Simulation summary

formula  case  functional  remark  ¹⁹⁷Au isotropic hyperfine coupling constant [MHz]  axial hyperfine constant b of the ¹⁹⁷Au nucleus (where A∥ = a + 2b) [MHz]
diamond cubic Si  Au_Si-N_Si, charge -1, spin 1/2, about Cs symmetry, nucleus: Au with 3 Si at 2.36 to 2.38 Å, part of the defect and with the most spin  DD-PBE0 on HSE06 geometries  transition-metal guests' couplings missed their lab check; the orbital term is left out, and may be large  -33.0  18.9